Computed values

r2SCAN gives Lu2O2(O2) [No. 12] a theoretical density of 9.47 g/cm³, a decomposition energy ΔEd (compound minus competing phases) of 25 meV atom⁻¹ and an E_coh per atom of 6.53 eV atom⁻¹.
r2SCAN+rVV10 predicts that ThSc3Zr6Pt7Au3Pb7Sn3 [No. 160] has a theoretical density of 11.40 g/cm³, a decomposition energy ΔEd (compound minus competing phases) of 27 meV atom⁻¹ and an E_coh per atom of 5.58 eV atom⁻¹.
r2SCAN gives Zr3CuS [Cmcm] a theoretical density of 6.39 g/cm³, a decomposition energy ΔEd (compound minus competing phases) of 18 meV atom⁻¹, an E_coh per atom of 5.59 eV atom⁻¹ and a DOS(EF) of 0.97 per eV per atom.
r2SCAN gives lithium manganese nitride (LiMn5N6) [No. 12] a theoretical density of 5.74 g/cm³, a decomposition energy ΔEd (compound minus competing phases) of -52 meV atom⁻¹, an E_coh per atom of 4.50 eV atom⁻¹ and a DOS(EF) of 0.22 per eV per atom.